Simulation summary

Cs2SnCl6 [I4/mmm], P4/mnc before relaxation
functional: PBEsol
formation energy per atom: -1.62 eV atom⁻¹

K2BiRuO6 [Fm-3m]
functional: r²SCAN
volume: 14.6 Å^3/atom

ordered Mg0.8Hg0.2S [R-3m]
functional: r²SCAN
unit-cell parameter a: 3.723 Å
c-axis length: 45.80 Å
density ρ: 4.151 g/cm3
average nearest-neighbour interatomic distance: 2.621 Å

Al5GaNP3As2 [Pm]
functional: PBEsol
Debye temperature derived from elastic moduli: 459.7 K

VMnCoCu [Pmmm]
functional: PBEsol
remark: doubtful; without LO-TO splitting
maximum zone-center phonon frequency (no LO-TO splitting): 301 1/cm

ordered Cd0.6Mg0.4Se [Imm2]
functional: HSE06
calculated E_g^dir: 2.244 eV

C24H12Cl4N4O2S8 [P-1], at 3 GPa
functional: r²SCAN
calculated E_g: 0.00 eV

Pb2ZnSn3S6 [C2/m]
functional: PBEsol
formation energy per atom: -0.48 eV atom⁻¹

BiIn2TiTe6 [Cm]
functional: rev-vdW-DF2
electronic density of states near the Fermi level (within about 0.2 eV): 0.500 states/eV per atom

Sc2CoAl [P4/mmm]
functional: LDA
volume: 16.2 Å^3/atom

HfSiO4 [I41/amd], +1% uniaxial strain along [001], other dimensions held
functional: AM05
hole conductivity effective mass (directional harmonic mean): 2.306 mₑ
strain energy: 1.426 meV per atom
uniaxial stress (tension positive): 4.706 GPa

Rb2LiCrI6 [P-3m1], (0001) in-plane biaxial strain of -0.75%
functional: AM05
magnetic moment: 0.30 μB/atom

Ti3CoPd2Ge3 [Amm2], (001) in-plane biaxial strain of -0.5%
functional: LDA
calculated E_g: 0.00 eV

Ni2Ti3O8 [C2/m]
functional: HSE06
remark: doubtful: it includes the strain energy of another functional's geometry
formation energy per atom: -2.65 eV atom⁻¹

Hf4RhCu [Cmmm]
functional: PET-MAD-S 1.6 (machine-learned potential)
volume: 18.5 Å^3/atom

Nb2PtCo3 [R-3m], -1% strain applied along the [1-100] axis
functional: r²SCAN
electronic density of states near the Fermi level (within about 0.2 eV): 1.352 states/eV per atom
strain energy: 1.403 meV per atom
uniaxial stress (tension positive): -3.350 GPa

TaAu [Cmme]
functional: r²SCAN
bulk modulus B_0: 186 GPa

ordered ZnSn0.5Ge0.5As2 [Aem2]
functional: PBEsol
formation energy per atom: -0.11 eV atom⁻¹

ordered HgSn0.5Si0.5P2 [Aem2]
functional: CAM-B3LYP
calculated E_g: 3.18 eV

AgCoI4 [C2]
functional: PET-OMat-S (machine-learned potential)
maximum phonon frequency at Γ (simulation cell): 222.1 1/cm

Ag2YGaGeO6 [C2]
functional: LDA
calculated E_g: 1.25 eV

C8H8Br4 [P21/c], (001) in-plane biaxial strain of +2.25%
functional: HSE06+D3
longest H bond length in the first coordination shell: 1.097 Å
perpendicular strain ε_⊥ along the (001) normal: -1.462 %

CoAg [R-3m], (0001) in-plane biaxial strain of -0.8%
functional: PBEsol
strain energy: 1.994 meV per atom
mean biaxial stress (tension positive): -2.829 GPa

V3Se [I-42m], +3% strain applied along the [001] axis
functional: PBEsol
electronic density of states near the Fermi level (within about 0.4 eV): 0.947 states/eV per atom
strain energy: 7.796 meV per atom
uniaxial stress (tension positive): 5.961 GPa

SrMoO4 [I41/a], under an applied pressure of 16 GPa
functional: HSE06+BSE
binding energy of the lowest Q = 0 exciton: 1.592 eV
lowest optically allowed excitonic transition energy: 3.920 eV
index of refraction n at a wavelength of 589 nm accounting for electron-hole attraction: 2.068
expt.: SrMoO4 (I41/a) at ambient pressure: refractive index 1.91 (at 589 nm)

KTiTe2 [R3m], in the KZrTe2 lattice
functional: PBEsol+DMFT
largest paramagnetic-state d-shell local moment at long times: 0.791 μ_B
largest instantaneous d-electron local moment: 1.664 μ_B
effective mass enhancement: 1.838

MoMnCrO6 [P312]
functional: MACE-MPA-0 (machine-learned potential)
remark: not the ground state; without LO-TO splitting
maximum zone-center phonon frequency (no LO-TO splitting): 723 1/cm

ordered Sn0.125Si0.875C [R3m], (0001) in-plane biaxial strain of -1%
functional: PBEsol
hole conductivity effective mass (directional harmonic mean): 0.607 mₑ
strain energy: 3.833 meV per atom
mean biaxial stress (tension positive): -5.594 GPa

WCu2Al8 [C2/m]
functional: PBEsol
electronic density of states near the Fermi level (within about 0.4 eV): 0.326 states/eV per atom

ordered GeSe0.5Te0.5, two-dimensional crystal
functional: LDA
remark: doubtful
conduction band minimum below the vacuum level: 3.76 eV

Y2FeNiGe4 [Amm2]
functional: HISS
electronic density of states near the Fermi level (within about 0.2 eV): 0.253 states/eV per atom

TiMnTe4 [P-3m1], (0001) in-plane biaxial strain of +1.5%
functional: HSE06
calculated E_g: 0.00 eV